We ran r²SCAN on CrGaMg<sub>2</sub>N<sub>4</sub> [Pmn2<sub>1</sub>] and found that its magnetic polarization J is 0.12 T. When CoY<sub>3</sub> [C2/m] is calculated with r²SCAN, the magnetic polarization J is 0.060 T and the spin polarisation at the Fermi level is 12 %. When CuLa<sub>3</sub>Ge<sub>2</sub> [Pnma] is calculated with r²SCAN, the magnetic polarization J is 0.14 T and the spin polarisation at the Fermi level is 62 %. We ran r²SCAN on Bi<sub>2</sub>Ga<sub>2</sub>Sc<sub>5</sub> [Cmce] and found that its magnetic polarization J is 0.051 T and its spin polarisation at the Fermi level is 28 %. We ran r²SCAN on Ir<sub>7</sub>V [Fm-3m] and found that its magnetic polarization J is 0.060 T and its spin polarisation at the Fermi level is 14 %. When RbWF6 [P-1] is calculated with r2SCAN+U, the magnetic polarization J is 0.091 T. When GaMnMg<sub>14</sub> [Amm2] is calculated with r²SCAN, the magnetic polarization J is 0.14 T and the spin polarisation at the Fermi level is -15 %. We ran r²SCAN on Ce2AgS4 [Fdd2, orthorhombic] and found that its magnetic polarization J is 0.071 T and its spin polarisation at the Fermi level is 99 %.